DFT results

With LDA, we obtain for the (11-20) Zn2HgS2Se surface (R3m) (7.9 Å film) (remark: doubtful: it includes the strain energy of another functional's geometry) a surface formation energy of 0.42 J/m².

Calculations on InAgMg2S4 (Cm) with r2SCAN+D4 yield a calculated band gap Eg of 1.08 eV.

Calculations on Cu2CaSrAs2 (P-3m1) with PBEsol yield an electronic density of states near the Fermi level (within about 0.4 eV) of 0.193 states/eV per atom.

With PBEsol, we obtain for a neutral O vacancy in CaLa2SnO (P4/mmm) (30-atom cell) an electronic density of states near the Fermi level (within about 0.4 eV) of 0.784 states/eV per atom.